Relaxed structures from a DFT study of these cases:
- a Se vacancy with added 2 F near the interface of amorphous Al2O3 on monolayer WSe2
- a Se vacancy near the interface of amorphous Al2O3 on monolayer WSe2

They can include metastable forms and reference structures, such as a clean host or a free molecule. Learned potentials proposed many of the starting structures, and made any amorphous part.

A periodic cell (Al64F2H8O100Se31W16, charge +1, net moment 1 μB), relaxed in r2SCAN+rVV10:
221
Lattice="13.1978 0 0 0 11.4296 0 0 0 19.3007" pbc="T T T"
Se 12.231 9.269 1.437
Se 3.988 0.824 1.548
Se 7.26 0.827 1.547
Se 2.325 9.344 1.529
Se 5.62 9.382 1.543
Se 0.774 0.824 1.582
Se 10.523 0.782 1.554
Se 2.285 3.66 1.591
Se 5.592 3.664 1.592
Se 8.879 3.721 1.575
Se 0.656 6.482 1.598
Se 3.949 6.477 1.558
Se 7.263 6.532 1.578
Se 10.535 6.558 1.632
Se 8.898 9.422 1.557
Se 12.153 3.738 1.715
W 12.326 11.06 3.101
W 5.608 5.58 3.246
W 0.651 8.414 3.219
W 3.968 8.393 3.196
W 7.269 8.451 3.225
W 10.568 8.491 3.239
W 2.407 11.233 3.215
W 5.62 11.302 3.219
W 8.866 11.323 3.22
W 3.93 2.71 3.262
W 7.268 2.729 3.253
W 0.734 2.755 3.339
W 10.362 2.776 3.309
W 2.313 5.537 3.269
W 8.883 5.583 3.287
W 12.187 5.662 3.316
F 12.055 1.654 3.549
F 10.08 1.036 4.545
Se 0.79 0.691 4.908
Se 3.993 0.792 4.913
Se 7.242 0.816 4.911
Se 5.596 3.669 4.915
Se 0.679 6.548 4.937
Se 3.967 6.521 4.907
Se 7.235 6.571 4.922
Se 10.52 6.613 4.943
Se 2.349 9.328 4.864
Se 5.594 9.38 4.866
Se 8.909 9.446 4.888
Se 12.211 9.4 4.928
Se 2.336 3.671 5.006
Se 8.822 3.716 5.008
Se 12.152 3.79 5.015
H 1.713 11.176 7.133
H 1.434 8.286 7.226
H 9.556 6.306 7.489
O 12.326 0.612 7.66
H 7.454 8.493 7.776
O 6.982 9.345 7.784
O 9.721 10.305 7.763
O 1.484 10.517 7.804
O 1.406 2.213 7.884
O 9.462 5.457 7.928
O 1.344 7.68 7.974
Al 10.63 0.431 8.116
O 6.873 6.147 8.126
O 4.234 7.525 8.098
O 9.1 1.171 8.197
O 6.61 0.447 8.274
O 11.663 3.262 8.34
O 7.073 3.41 8.305
O 12.04 6.033 8.319
O 12.147 8.996 8.328
O 4.287 1.948 8.381
Al 12.974 2.191 8.44
Al 8.033 10.892 8.36
O 4.395 4.748 8.513
Al 5.329 8.951 8.493
O 4.222 10.313 8.595
Al 13.002 10.594 8.596
Al 5.377 3.309 8.699
Al 12.882 7.415 8.715
Al 10.927 4.769 8.835
Al 7.945 4.983 8.813
Al 5.369 6.321 8.887
Al 5.055 0.426 8.971
Al 2.741 7.35 9.026
Al 10.574 9.45 9.044
Al 2.613 2.024 9.062
Al 8.263 2.362 9.104
Al 2.453 10.29 9.378
O 9.317 3.725 9.532
O 11.362 11.04 9.652
O 2.284 5.865 9.821
O 5.939 8.024 9.825
O 9.757 8.208 9.867
O 2.701 0.494 10.007
O 0.727 10.098 10.028
O 8.361 10.491 10.097
O 13.155 1.735 10.208
Al 3.586 4.633 10.171
O 2.896 8.68 10.213
O 2.462 3.203 10.405
O 5.28 3.386 10.52
O 0.102 7.431 10.469
O 7.724 1.743 10.63
O 10.643 5.516 10.646
O 4.898 5.925 10.64
O 5.097 0.627 10.715
O 7.589 5.034 10.655
Al 1 5.982 11.108
Al 8.52 8.966 11.118
Al 11.955 0.734 11.154
Al 9.227 4.449 11.24
O 0.057 4.457 11.254
Al 10.692 7.26 11.281
Al 8.548 0.288 11.444
Al 13.175 9.213 11.382
Al 6.133 1.816 11.542
Al 0.903 2.795 11.496
Al 5.746 7.671 11.506
O 10.234 0.934 11.648
Al 6.008 4.753 11.583
Al 3.519 0.604 11.657
O 11.447 8.866 11.696
O 9.076 7.461 11.976
Al 2.987 8.657 12.006
O 6.893 8.937 12.026
O 10.437 3.478 12.155
Al 11.725 4.724 12.173
O 12.631 10.836 12.245
O 3.6 10.354 12.399
O 1.869 1.01 12.536
O 2.032 6.214 12.462
O 1.304 8.864 12.549
O 9.068 10.097 12.483
O 7.052 0.441 12.553
O 12.558 1.852 12.633
O 6.599 3.293 12.639
O 6.44 6.36 12.637
O 4.382 7.795 12.643
O 11.67 6.478 12.653
O 4.312 1.887 12.789
O 4.516 4.772 13.025
O 1.799 3.464 13.056
O 8.746 5.108 13.12
Al 10.826 10.007 13.069
Al 10.585 1.928 13.222
Al 8.102 6.748 13.164
Al 0.318 0.509 13.474
Al 7.367 9.658 13.611
Al 2.642 5.121 13.703
O 8.732 2.206 13.781
O 12.225 4.292 13.828
Al 5.008 6.473 13.812
Al 2.744 1.965 13.885
Al 5.199 3.217 13.914
Al 7.945 3.77 13.88
O 10.809 0.089 14.047
Al 7.506 1.006 14.14
Al 3.954 10.383 14.129
Al 11.818 7.074 14.286
Al 1.185 8.98 14.289
Al 0.494 3.563 14.366
O 7.899 8.038 14.356
O 10.984 8.696 14.371
O 5.585 9.965 14.624
O 0.499 10.558 14.71
O 3.571 6.204 14.836
O 2.884 9.11 14.847
O 7.934 10.88 14.795
O 3.337 0.466 14.861
O 6.142 1.818 14.93
O 0.943 1.873 14.851
O 6.562 4.32 14.859
O 0.224 7.651 14.948
O 10.996 2.328 14.98
O 3.666 3.208 14.951
O 1.417 4.921 15.033
Al 11.225 4.071 15.325
O 11.118 5.958 15.481
O 5.856 6.962 15.462
Al 10.648 0.659 15.733
O 9.433 4.19 15.937
Al 7.576 7.648 16.099
Al 10.576 8.955 16.115
O 12.817 3.623 16.256
Al 4.405 6.445 16.35
O 8.975 1.214 16.422
Al 5.776 10.16 16.404
O 9.424 7.717 16.533
O 9.938 10.485 16.54
Al 0.206 10.585 16.537
Al 8.248 10.924 16.547
Al 3.224 0.537 16.633
O 12.25 0.53 16.55
Al 0.28 1.862 16.646
Al 6.638 4.715 16.561
Al 6.092 1.78 16.703
Al 3.635 3.503 16.711
Al 0.904 4.839 16.709
Al 9.674 5.945 16.675
Al 3.04 8.975 16.664
Al 0.197 7.82 16.77
O 7.192 9.23 16.833
O 7.785 5.99 16.896
O 12.163 9.084 16.888
Al 8.983 2.836 17.022
O 4.865 4.81 16.997
O 1.354 9.185 17.016
O 4.077 10.403 16.97
O 6.605 0.167 17.09
O 1.519 0.521 17.076
O 4.34 1.889 17.163
O 7.167 3.119 17.266
O 2.057 3.683 17.375
O 3.752 7.617 17.373
O 0.376 6.284 17.481
O 10.241 2.886 18.246
O 10.526 5.496 18.157
H 11.444 5.799 18.178
O 12.813 2.184 18.412
H 11.815 2.383 18.365
H 10.445 3.851 18.383
H 0.021 2.921 18.888

A periodic cell (Al64F2H8O100Se31W16, charge +1, net moment 1 μB), relaxed in r2SCAN+rVV10:
221
Lattice="13.1978 0 0 0 11.4296 0 0 0 19.3007" pbc="T T T"
Se 9.861 0.804 1.349
Se 6.529 0.791 1.432
Se 8.189 9.347 1.412
Se 13.178 0.747 1.514
Se 3.254 0.792 1.507
Se 4.904 3.644 1.511
Se 8.24 3.669 1.463
Se 3.259 6.491 1.503
Se 6.561 6.489 1.502
Se 9.845 6.52 1.514
Se 13.154 6.5 1.527
Se 1.614 9.354 1.522
Se 4.898 9.355 1.494
Se 11.535 9.373 1.454
Se 1.604 3.653 1.558
Se 11.519 3.692 1.553
W 8.206 11.265 3.018
W 6.604 2.688 3.136
W 9.858 2.669 3.09
W 6.574 8.419 3.143
W 9.862 8.464 3.126
W 11.464 11.279 3.083
W 3.26 2.682 3.196
W 13.13 2.656 3.198
W 4.914 5.549 3.179
W 8.211 5.535 3.18
W 1.623 5.572 3.202
W 11.484 5.593 3.202
W 3.266 8.387 3.175
W 13.136 8.403 3.177
W 1.629 11.267 3.192
W 4.921 11.271 3.158
F 9.768 0.737 4.151
Se 6.64 0.779 4.782
Se 13.096 0.751 4.811
Se 4.951 3.627 4.834
Se 8.259 3.589 4.825
Se 11.455 3.629 4.827
Se 6.572 6.517 4.837
Se 9.832 6.567 4.832
Se 1.609 9.344 4.828
Se 4.931 9.362 4.824
Se 8.23 9.44 4.769
Se 11.47 9.432 4.808
Se 3.284 0.783 4.862
Se 1.594 3.638 4.862
Se 3.279 6.497 4.867
Se 13.143 6.513 4.87
F 10.604 1.359 6.148
H 1.553 8.483 7.383
H 1.828 11.352 7.357
Al 10.691 0.555 7.606
H 9.732 6.325 7.557
O 9.884 10.317 7.716
O 12.46 0.584 7.834
H 7.611 8.473 7.811
O 7.135 9.323 7.813
O 1.563 2.092 7.922
O 1.639 10.553 7.876
O 9.644 5.459 7.961
O 1.508 7.719 7.979
O 7.048 6.119 8.141
O 4.416 7.495 8.105
O 6.769 0.405 8.298
O 12.195 6.093 8.3
O 12.329 9.038 8.295
O 9.28 1.087 8.441
O 4.463 1.916 8.421
O 11.926 3.343 8.354
O 7.268 3.378 8.36
Al 8.231 10.913 8.441
Al 13.124 2.157 8.515
O 4.582 4.709 8.531
Al 5.501 8.926 8.533
O 4.388 10.283 8.645
Al 13.029 7.469 8.733
Al 5.567 3.27 8.752
Al 8.129 4.965 8.839
Al 13.143 10.609 8.75
Al 11.135 4.805 8.858
Al 5.547 6.296 8.92
Al 5.23 0.393 9.021
Al 2.909 7.342 9.019
Al 2.786 1.989 9.1
Al 10.77 9.564 9.055
Al 8.47 2.365 9.207
Al 2.632 10.265 9.44
O 9.521 3.737 9.575
O 2.425 5.856 9.797
O 6.102 7.982 9.86
O 10.044 8.277 9.927
O 11.657 10.891 9.877
O 2.887 0.475 10.062
O 0.951 10.05 10.113
Al 3.731 4.629 10.163
O 3.087 8.628 10.247
O 8.55 10.468 10.156
O 0.128 1.734 10.282
O 2.624 3.199 10.413
O 0.207 7.425 10.505
O 5.468 3.346 10.561
O 7.891 1.743 10.712
O 7.767 5.025 10.681
O 10.854 5.531 10.677
O 5.046 5.882 10.662
O 5.284 0.587 10.766
Al 1.164 6 11.11
Al 12.113 0.687 11.189
Al 8.762 8.962 11.161
O 0.246 4.469 11.301
Al 9.424 4.478 11.272
Al 10.933 7.281 11.321
Al 8.741 0.287 11.487
Al 1.07 2.797 11.529
Al 0.137 9.247 11.466
Al 6.293 1.797 11.595
Al 6.177 4.737 11.599
Al 5.945 7.689 11.551
Al 3.7 0.567 11.704
O 10.412 0.936 11.732
O 11.658 8.842 11.89
O 9.282 7.438 11.983
Al 3.142 8.574 12.044
O 7.111 8.926 12.057
O 10.617 3.49 12.196
Al 11.908 4.73 12.212
O 12.835 10.852 12.338
O 2.253 6.255 12.434
O 3.763 10.313 12.432
O 7.246 0.408 12.615
O 2.065 1.006 12.591
O 1.475 8.848 12.609
O 9.263 10.086 12.553
O 12.745 1.869 12.705
O 6.774 3.289 12.678
O 6.628 6.354 12.657
O 11.851 6.466 12.72
O 4.584 7.79 12.691
O 4.512 1.871 12.825
O 1.999 3.475 13.075
O 4.699 4.77 13.068
O 8.928 5.115 13.148
Al 8.293 6.758 13.18
Al 11.013 10.01 13.168
Al 10.784 1.942 13.272
Al 0.512 0.525 13.524
Al 7.59 9.677 13.63
Al 2.836 5.148 13.697
O 8.918 2.218 13.84
Al 5.213 6.465 13.845
Al 2.944 1.965 13.918
Al 8.117 3.774 13.884
O 12.408 4.292 13.864
Al 5.388 3.216 13.952
O 10.994 0.094 14.134
Al 7.703 1.004 14.189
Al 4.138 10.366 14.154
Al 11.997 7.107 14.335
Al 1.367 9.006 14.34
Al 0.689 3.576 14.376
O 8.098 8.036 14.392
O 11.156 8.714 14.483
O 5.77 9.967 14.661
O 0.695 10.584 14.784
O 3.529 0.457 14.897
O 1.151 1.897 14.897
O 6.751 4.328 14.888
O 3.762 6.217 14.86
O 3.067 9.11 14.901
O 8.128 10.878 14.855
O 6.331 1.817 14.97
O 11.179 2.346 15.047
O 3.863 3.195 14.992
O 1.608 4.952 15.026
O 0.406 7.681 15.009
Al 11.42 4.094 15.358
O 11.321 5.981 15.536
O 6.056 6.948 15.504
Al 10.84 0.681 15.805
O 9.636 4.227 15.985
Al 7.77 7.657 16.137
Al 10.768 8.976 16.215
O 13.022 3.661 16.275
Al 4.588 6.454 16.377
Al 5.967 10.173 16.43
O 9.156 1.227 16.472
O 12.447 0.565 16.632
Al 6.824 4.742 16.583
O 9.611 7.736 16.615
O 10.129 10.507 16.65
Al 0.405 10.614 16.604
Al 8.437 10.934 16.601
Al 3.419 0.544 16.665
Al 6.28 1.789 16.738
Al 0.485 1.897 16.669
Al 3.832 3.511 16.742
Al 1.113 4.876 16.705
Al 9.877 5.966 16.723
Al 3.234 8.985 16.708
Al 0.393 7.848 16.823
O 7.371 9.233 16.881
Al 9.155 2.861 17.028
O 5.052 4.822 17.032
O 7.982 6.001 16.953
O 12.361 9.109 16.983
O 4.272 10.412 17.021
O 6.794 0.176 17.14
O 1.717 0.556 17.135
O 1.554 9.21 17.084
O 4.53 1.897 17.211
O 7.346 3.138 17.291
O 2.253 3.721 17.396
O 3.941 7.62 17.414
O 0.592 6.303 17.521
H 11.711 5.802 18.138
O 10.779 5.543 18.2
O 10.395 2.934 18.269
O 13.018 2.323 18.423
H 12.021 2.498 18.352
H 10.607 3.9 18.377
H 0.232 3.113 18.802

A periodic cell (Al64F2H8O100Se31W16, charge +2), relaxed in r2SCAN+rVV10:
221
Lattice="13.1978 0 0 0 11.4296 0 0 0 19.3007" pbc="T T T"
Se 7.103 0.927 1.526
Se 10.359 0.89 1.524
Se 8.749 3.833 1.528
Se 5.471 9.49 1.546
Se 8.748 9.505 1.524
Se 12.098 9.462 1.486
Se 0.611 0.867 1.614
Se 3.835 0.922 1.562
Se 2.167 3.769 1.56
Se 5.462 3.762 1.588
Se 0.525 6.636 1.59
Se 3.816 6.593 1.552
Se 7.122 6.629 1.562
Se 10.399 6.688 1.606
Se 2.187 9.465 1.55
Se 12.044 3.881 1.658
W 7.161 2.824 3.233
W 10.249 2.898 3.239
W 5.474 5.683 3.237
W 3.83 8.501 3.207
W 7.129 8.545 3.213
W 0.513 8.555 3.24
W 10.429 8.621 3.232
W 12.077 11.222 3.197
W 5.487 11.411 3.226
W 8.706 11.39 3.182
W 3.793 2.816 3.259
W 0.623 2.885 3.312
W 2.177 5.649 3.254
W 8.753 5.681 3.264
W 12.053 5.789 3.288
W 2.268 11.338 3.251
F 11.972 1.812 3.442
F 10.144 0.896 4.441
Se 0.629 0.825 4.923
Se 3.866 0.909 4.929
Se 7.14 0.921 4.904
Se 5.483 3.767 4.899
Se 3.831 6.618 4.905
Se 0.541 6.656 4.925
Se 7.108 6.66 4.911
Se 10.385 6.721 4.923
Se 2.219 9.435 4.891
Se 5.468 9.483 4.872
Se 8.75 9.54 4.878
Se 2.204 3.788 5.001
Se 8.729 3.792 4.98
Se 12.024 3.904 4.974
Se 12.059 9.498 4.96
H 1.727 11.261 7.233
H 1.463 8.357 7.293
H 9.592 6.303 7.533
O 12.343 0.58 7.665
H 7.472 8.422 7.803
O 7.01 9.281 7.773
O 9.752 10.258 7.756
O 1.508 10.514 7.81
O 1.444 2.131 7.871
O 9.5 5.429 7.919
O 1.385 7.668 7.968
Al 10.652 0.385 8.131
O 6.91 6.11 8.114
O 4.272 7.486 8.096
O 6.629 0.376 8.242
O 9.125 1.131 8.185
O 11.725 3.256 8.31
O 7.113 3.37 8.296
O 12.07 6.021 8.291
O 12.187 8.971 8.315
O 4.325 1.908 8.375
Al 13.008 2.157 8.44
Al 8.058 10.837 8.361
O 4.434 4.707 8.504
Al 5.358 8.913 8.502
O 4.244 10.271 8.594
Al 13.027 10.572 8.619
Al 5.417 3.269 8.702
Al 12.921 7.391 8.716
Al 10.973 4.749 8.828
Al 7.983 4.947 8.809
Al 5.408 6.282 8.888
Al 5.087 0.381 8.968
Al 2.779 7.317 9.025
Al 10.61 9.406 9.042
Al 2.652 1.983 9.063
Al 8.31 2.331 9.104
Al 2.483 10.252 9.394
O 9.366 3.691 9.524
O 11.39 10.999 9.657
O 2.31 5.828 9.803
O 5.976 7.982 9.829
O 9.796 8.166 9.865
O 2.735 0.458 10.012
O 0.758 10.057 10.037
O 8.398 10.45 10.094
O 13.184 1.698 10.203
Al 3.615 4.599 10.159
O 2.929 8.639 10.218
O 2.49 3.17 10.392
O 5.318 3.345 10.517
O 0.129 7.394 10.47
O 7.756 1.7 10.616
O 7.627 4.993 10.647
O 10.689 5.485 10.639
O 4.927 5.882 10.635
O 5.134 0.585 10.71
Al 1.036 5.948 11.104
Al 8.561 8.93 11.123
Al 11.989 0.704 11.165
Al 9.27 4.419 11.235
O 0.095 4.422 11.255
Al 10.733 7.225 11.285
Al 8.584 0.251 11.444
Al 0.01 9.178 11.395
Al 6.166 1.778 11.535
Al 0.938 2.758 11.499
Al 5.788 7.644 11.513
Al 6.041 4.718 11.578
Al 3.557 0.562 11.661
O 10.267 0.904 11.65
O 11.48 8.834 11.7
O 9.116 7.425 11.977
Al 3.018 8.604 12.015
O 6.934 8.907 12.03
O 10.475 3.445 12.153
Al 11.765 4.69 12.178
O 12.666 10.804 12.251
O 2.083 6.189 12.448
O 3.631 10.312 12.399
O 7.09 0.411 12.549
O 1.905 0.978 12.536
O 9.106 10.066 12.486
O 12.598 1.823 12.631
O 6.634 3.256 12.632
O 6.481 6.325 12.632
O 4.425 7.76 12.65
O 1.335 8.827 12.558
O 11.706 6.444 12.659
O 4.35 1.85 12.786
O 4.557 4.737 13.026
O 1.84 3.434 13.053
O 8.786 5.073 13.118
Al 10.863 9.976 13.076
Al 10.619 1.898 13.228
Al 8.142 6.713 13.167
Al 0.355 0.478 13.478
Al 7.408 9.623 13.618
Al 2.685 5.094 13.697
O 8.769 2.175 13.791
O 12.264 4.261 13.833
Al 5.054 6.436 13.815
Al 2.784 1.932 13.883
Al 5.234 3.181 13.912
Al 7.971 3.733 13.859
O 10.848 0.061 14.053
Al 7.538 0.974 14.136
Al 3.993 10.347 14.128
Al 11.859 7.043 14.293
Al 1.222 8.953 14.296
Al 0.537 3.536 14.362
O 7.942 8.004 14.361
O 11.026 8.666 14.378
O 5.624 9.933 14.627
O 0.535 10.53 14.719
O 3.614 6.173 14.836
O 7.973 10.854 14.798
O 3.372 0.431 14.859
O 0.978 1.844 14.852
O 6.177 1.786 14.928
O 6.605 4.287 14.855
O 2.921 9.078 14.852
O 11.039 2.299 14.987
O 3.704 3.173 14.952
O 1.458 4.895 15.027
O 0.265 7.622 14.957
Al 11.268 4.043 15.332
O 11.169 5.932 15.498
O 5.903 6.921 15.467
Al 10.688 0.63 15.74
O 9.5 4.165 15.978
Al 7.62 7.616 16.105
Al 10.618 8.924 16.121
O 12.862 3.599 16.262
O 9.026 1.187 16.449
Al 4.445 6.415 16.351
Al 5.816 10.133 16.405
O 9.467 7.688 16.547
O 9.979 10.454 16.544
Al 0.245 10.557 16.545
Al 8.29 10.897 16.549
Al 3.262 0.509 16.63
O 12.287 0.503 16.571
Al 0.314 1.835 16.642
Al 6.679 4.691 16.555
Al 6.13 1.752 16.701
Al 3.677 3.476 16.709
Al 0.952 4.819 16.703
Al 9.724 5.918 16.695
Al 3.081 8.945 16.665
Al 0.238 7.791 16.775
O 7.231 9.2 16.839
O 7.831 5.958 16.91
O 12.203 9.054 16.905
Al 9.021 2.811 17.041
O 4.907 4.78 16.999
O 1.396 9.158 17.028
O 4.117 10.375 16.974
O 6.647 0.14 17.095
O 1.557 0.502 17.087
O 4.378 1.86 17.168
O 7.203 3.092 17.269
O 2.104 3.672 17.387
O 3.794 7.588 17.378
O 0.422 6.255 17.495
O 10.58 5.496 18.195
H 11.509 5.77 18.173
O 10.246 2.881 18.305
O 12.846 2.199 18.423
H 11.849 2.391 18.37
H 10.459 3.847 18.415
H 0.054 2.981 18.822

A periodic cell (Al64F2H8O100Se31W16, charge +2), relaxed in r2SCAN+rVV10:
221
Lattice="13.1978 0 0 0 11.4296 0 0 0 19.3007" pbc="T T T"
Se 9.849 0.803 1.345
Se 6.52 0.79 1.433
Se 8.18 9.342 1.41
Se 13.168 0.747 1.509
Se 3.25 0.793 1.503
Se 4.894 3.64 1.513
Se 8.231 3.661 1.459
Se 3.255 6.488 1.501
Se 6.553 6.485 1.506
Se 9.833 6.515 1.51
Se 13.147 6.49 1.527
Se 1.606 9.351 1.522
Se 4.888 9.351 1.493
Se 11.53 9.374 1.452
Se 1.597 3.652 1.562
Se 11.513 3.688 1.555
W 8.196 11.257 3.017
W 6.594 2.689 3.138
W 9.852 2.667 3.089
W 6.561 8.42 3.143
W 9.861 8.462 3.122
W 11.448 11.282 3.079
W 13.121 2.644 3.199
W 3.247 2.679 3.199
W 4.906 5.542 3.182
W 8.204 5.521 3.18
W 1.625 5.576 3.204
W 11.462 5.595 3.199
W 3.255 8.382 3.175
W 13.125 8.39 3.175
W 1.629 11.271 3.187
W 4.913 11.267 3.157
F 9.753 0.738 4.149
Se 13.09 0.742 4.805
Se 6.632 0.775 4.781
Se 4.942 3.622 4.837
Se 8.252 3.582 4.829
Se 11.446 3.626 4.824
Se 6.566 6.513 4.835
Se 9.819 6.564 4.833
Se 1.598 9.344 4.821
Se 4.922 9.359 4.824
Se 8.223 9.435 4.768
Se 11.463 9.433 4.803
Se 3.278 0.779 4.864
Se 1.585 3.636 4.862
Se 3.274 6.496 4.872
Se 13.131 6.505 4.867
F 10.66 1.323 6.131
H 1.939 11.162 7.337
H 1.558 8.541 7.486
Al 10.717 0.516 7.596
H 9.739 6.336 7.57
O 9.905 10.289 7.704
O 12.492 0.555 7.828
H 7.628 8.416 7.832
O 7.154 9.268 7.822
O 1.58 2.082 7.903
O 9.651 5.457 7.946
O 1.506 7.676 7.935
O 1.687 10.436 7.925
O 7.048 6.101 8.116
O 4.431 7.451 8.088
O 6.771 0.35 8.265
O 11.96 3.342 8.347
O 7.3 3.354 8.329
O 12.2 6.062 8.265
O 12.349 9.019 8.298
O 9.295 1.071 8.401
O 4.481 1.865 8.39
Al 8.246 10.885 8.428
Al 13.151 2.131 8.514
O 4.605 4.653 8.476
Al 5.523 8.87 8.547
Al 5.596 3.217 8.716
Al 13.039 7.442 8.716
O 4.408 10.211 8.718
Al 8.133 4.953 8.816
Al 13.178 10.583 8.768
Al 11.127 4.793 8.862
Al 5.549 6.25 8.916
Al 5.242 0.346 9.021
Al 2.908 7.264 8.965
Al 2.804 1.932 9.078
Al 10.79 9.549 9.056
Al 8.509 2.354 9.185
O 9.557 3.729 9.556
Al 2.672 10.177 9.552
O 2.408 5.766 9.73
O 6.107 7.919 9.875
O 10.064 8.262 9.921
O 11.674 10.883 9.87
O 2.904 0.436 10.05
Al 3.743 4.555 10.097
O 0.962 10.016 10.144
O 8.579 10.462 10.143
O 0.141 1.704 10.271
O 3.044 8.47 10.271
O 2.646 3.143 10.396
O 5.498 3.322 10.523
O 0.198 7.363 10.484
O 7.777 5.01 10.648
O 4.994 5.82 10.628
O 5.31 0.602 10.749
O 7.92 1.738 10.685
O 10.871 5.527 10.666
Al 1.15 5.928 11.028
Al 12.118 0.682 11.189
Al 8.786 8.967 11.163
O 0.263 4.422 11.304
Al 9.432 4.481 11.265
Al 10.953 7.277 11.32
Al 8.756 0.284 11.48
Al 1.117 2.724 11.544
Al 0.141 9.257 11.502
Al 6.32 1.807 11.564
Al 6.173 4.74 11.565
Al 5.942 7.765 11.579
Al 3.728 0.564 11.694
O 10.421 0.938 11.724
O 11.665 8.843 11.888
O 9.298 7.444 11.98
Al 2.973 8.056 12.043
O 7.124 8.968 12.05
O 10.622 3.491 12.186
Al 11.921 4.719 12.209
O 2.31 6.309 12.342
O 12.843 10.855 12.349
O 3.76 10.37 12.402
O 2.034 1.094 12.54
O 9.278 10.096 12.548
O 7.264 0.428 12.6
O 6.637 6.373 12.615
O 1.457 8.796 12.628
O 12.734 1.869 12.695
O 6.782 3.3 12.651
O 11.868 6.46 12.719
O 4.581 7.77 12.711
O 4.513 1.903 12.81
O 2.023 3.528 13.065
O 4.71 4.778 13.053
O 8.933 5.121 13.124
Al 8.3 6.765 13.168
Al 11.017 10.019 13.172
Al 10.793 1.947 13.27
Al 0.512 0.549 13.525
Al 7.579 9.694 13.637
Al 2.878 5.134 13.689
O 8.928 2.235 13.839
Al 5.256 6.447 13.848
Al 2.961 1.975 13.901
Al 5.393 3.215 13.927
Al 8.115 3.783 13.857
O 12.414 4.289 13.859
O 10.999 0.107 14.135
Al 4.136 10.346 14.082
Al 7.71 1.021 14.175
Al 12.014 7.121 14.332
Al 1.382 9.04 14.349
Al 0.709 3.608 14.369
O 8.097 8.043 14.381
O 11.169 8.725 14.482
O 5.778 9.971 14.634
O 3.779 6.223 14.839
O 0.706 10.614 14.783
O 8.135 10.899 14.85
O 3.529 0.459 14.865
O 1.16 1.924 14.878
O 6.758 4.354 14.861
O 3.076 9.115 14.905
O 6.339 1.84 14.952
O 11.189 2.358 15.048
O 3.864 3.223 14.975
O 1.608 5.007 14.996
O 0.418 7.708 15.016
Al 11.431 4.107 15.357
O 11.342 5.995 15.537
O 6.07 6.946 15.504
Al 10.847 0.695 15.807
O 9.663 4.246 16
Al 7.784 7.673 16.131
Al 10.78 8.994 16.213
O 13.044 3.685 16.267
Al 4.59 6.469 16.368
Al 5.971 10.194 16.401
O 9.169 1.245 16.481
Al 3.429 0.556 16.63
O 12.456 0.588 16.635
Al 6.831 4.769 16.56
O 9.623 7.754 16.611
O 10.135 10.523 16.647
Al 0.417 10.639 16.605
Al 8.442 10.953 16.595
Al 6.286 1.81 16.72
Al 0.494 1.919 16.653
Al 3.844 3.53 16.729
Al 1.127 4.918 16.686
Al 9.893 5.984 16.723
Al 3.245 9.008 16.703
Al 0.404 7.877 16.826
O 7.997 6.016 16.948
O 7.374 9.251 16.867
Al 9.16 2.881 17.028
O 5.062 4.84 17.02
O 12.37 9.136 16.987
O 4.284 10.431 17.013
O 6.798 0.196 17.124
O 1.729 0.586 17.122
O 1.565 9.239 17.092
O 4.535 1.914 17.189
O 7.35 3.162 17.273
O 2.27 3.771 17.383
O 3.938 7.631 17.407
O 0.597 6.33 17.526
H 11.731 5.828 18.13
O 10.796 5.58 18.214
H 12.034 2.517 18.347
O 10.383 2.961 18.293
O 13.031 2.355 18.422
H 10.603 3.926 18.385
H 0.231 3.174 18.752
